a-O₄₅.₄₅Si₃₆.₃₆N₁₈.₁₈, Cl replacing N, site average at EF = Ev, μ values from the Cl₂ and N₂ molecules by HSE06 (remark: this method failed its lab check in oxides; a learned potential made the glass; HSE06 spreads holes too much in silica; a lower structure may be missing) => formation energy of the defect with charge +2 -0.49 eV
a-O₆₀La₄₀, Ni in an interstitial position, at the VBM, averaged over sites, with fcc nickel as the elemental reference by r2SCAN (remark: the same calculation in HSE06 failed its lab check; a learned potential made the glass) => formation energy of the defect with charge +4 -3.20 eV, formation energy of the defect with charge +3 -3.12 eV, formation energy of the defect with charge +2 -2.50 eV, formation energy of the defect with charge +1 -0.76 eV, formation energy of the defect with charge 0 1.62 eV
a-O₆₀La₂₀Al₂₀, Bi replacing La, mean over sites, Fermi level at the valence band's top, against rhombohedral Bi and double hcp La by r2SCAN (remark: the same calculation in HSE06 failed its lab check; a learned potential made the glass) => formation energy of the defect with charge +1 6.09 eV, formation energy of the defect with charge 0 6.23 eV, formation energy of the defect with charge -1 9.47 eV
a-O₆₆.₆₇Hf₃₃.₃₃, Pd replacing Hf, EF = E_VBM, μ_Pd = E(fcc Pd), μ_Hf = E(hcp Hf), energies per atom, average over sites by r2SCAN (remark: the same calculation in HSE06 failed its lab check; a learned potential made the glass) => formation energy of the defect with charge -1 11.98 eV, formation energy of the defect with charge -2 13.34 eV, formation energy of the defect with charge -3 16.06 eV, formation energy of the defect with charge -4 18.92 eV
a-O₆₆.₆₇Zr₃₃.₃₃, Co replacing Zr, site average, EF − EV = 0, elemental references: fcc Co, omega-phase Zr by r2SCAN (remark: the same calculation in HSE06 failed its lab check; a learned potential made the glass) => formation energy of the defect with charge -1 9.77 eV, formation energy of the defect with charge -2 11.66 eV, formation energy of the defect with charge -3 15.49 eV
a-Al₅₀N₅₀, Se replacing Al, mean over defect sites, Fermi level at the valence band maximum, referenced to trigonal Se and face-centred cubic Al by r2SCAN (remark: the same calculation in HSE06 failed its lab check in oxides; a learned potential made the glass) => formation energy of the defect with charge +3 6.07 eV, formation energy of the defect with charge +2 5.72 eV, formation energy of the defect with charge +1 5.40 eV, formation energy of the defect with charge 0 6.21 eV
amorphous Si2N2O, F on N's site, mean over sites, Fermi level at the valence band's top, against F2 molecules and N2 molecules by HSE06 (remark: this method failed its lab check in oxides; a learned potential made the glass; a lower structure may be missing) => formation energy of the defect with charge +2 -3.95 eV, formation energy of the defect with charge +1 -1.91 eV
a-O₆₆.₆₇Ti₃₃.₃₃, C in an interstitial position, site average, EF − EV = 0, C reference: graphite by r2SCAN (remark: the same calculation in HSE06 failed its lab check; a learned potential made the glass) => formation energy of the defect with charge -1 6.25 eV, formation energy of the defect with charge -2 9.22 eV